First-principles data

Calculations on Ba2 P4 Si1 (#122) with TASK yield a TASK-calculated energy separation between the lowest direct gap and the fundamental gap of 0.25 eV.
With r²SCAN+U, we obtain for rutile chromium dioxide (#136) a calculated density of 4.90 g/cc, an E_hull (compound itself excluded from the hull) of -26 meV per atom and a density of states at the Fermi energy of 0.14 per eV per atom. When CrO2 (P42/mnm) is measured, the density is 4.89 g/cm³ (rutile, X-ray density).
With r²SCAN, we obtain for AlB2-type ScB2 (P6/mmm) (spin-orbit: if heavy) a phonon-limited resistivity at 300 K along the most conductive direction (r2SCAN, with any spin-orbit correction) of 8.37 micro-ohm cm, a r2SCAN electrical resistivity anisotropy ratio (max/min, including any SOC correction) of 1.11, a ρph(77 K) from Ziman's formula (r2SCAN, with any SOC correction) of 0.22 micro-ohm cm, a phonon-limited temperature coefficient of resistivity α (300 K) of 0.556 % per K, a τ_Drude (300 K, r2SCAN, SOC-corrected where applicable) of 18.2 fs and a plasma frequency ωp (r²SCAN, with any spin-orbit correction) of 5.57 eV.
Calculations on Bi1 Rh6 Sn5 (#157) with r²SCAN yield a net magnetic moment μ of 0.00 μB/atom.
With r²SCAN, we obtain for Mo1 O12 Sc6 (#148) a net magnetic moment μ of 0.00 μB/atom.
With r²SCAN, we obtain for Ru4 Sc3 Sn1(112) surface (#123) an electron work function of 4.31 eV.
Calculations on P1 S2 (#164) with r²SCAN+rVV10 yield a computed band-gap energy of 0.00 eV.
Calculations on Al2 Mg1 P4 Si1 (#121) with r²SCAN+rVV10 yield a bulk modulus K of 87 GPa.
With r²SCAN, we obtain for Ag4 Ca1 Mg8(301) surface (#139) a surface energy γ of 0.91 J/m^2.
Calculations on Al1 Cu1 F5 (#15) with HSE06, on the structure from r²SCAN+U+rVV10, of the electrons alone, at long wavelengths yield a n of 1.459 and a birefringence Δn of 0.050.
Calculations on FeMoO3 (R3c) with r²SCAN+U yield a cell volume per atom of 11.1 Å3/atom.
Calculations on C2 Ti1 W1 (#166) with r²SCAN yield a ΔEf of -0.50 eV atom⁻¹.